First-principles data

- Sr₃Ga₂N₄ in C2/c, mobile holes (h⁺): r²SCAN with spin–orbit coupling S (300 K, doping 1e+18 cm⁻³) 535 μV K⁻¹, S (300 K, doping 1e+19 cm⁻³) 339 μV K⁻¹, S (300 K, doping 1e+20 cm⁻³) 163 μV K⁻¹, S (300 K, doping 1e+21 cm⁻³) 47 μV K⁻¹